crystal & symmetry & system & method & remark & result \\
\hline
gallium nitride (GaN) & P6₃mc, hexagonal & wurtzite structure, under a constant hydrostatic pressure of 4 GPa, in tension along [0001], other stresses relaxed, stress and strain counted from the hydrostatic state & DFT-PBEsol & not checked against measurements & ideal strength in tension (first peak of the true stress vs. strain curve) 38.6 GPa; engineering tensile strain at peak stress 15 % \\
aluminum nitride (AlN) & P6₃mc, hexagonal & ordered alloy with gallium at a site fraction x = 1/4 on the aluminum sublattice, wurtzite structure, neutral Al3GaN4 cell of symmetry P3m1, Ga fills whole (0001) planes, in tension along [0001], other stresses relaxed & DFT-r2SCAN & not checked against measurements; earlier instabilities weren't tested & ideal strength in tension (first peak of the true stress vs. strain curve) 40.4 GPa; engineering tensile strain at peak stress 15 %; relative change in theoretical tensile strength σth vs. the pure host -5.5 % \\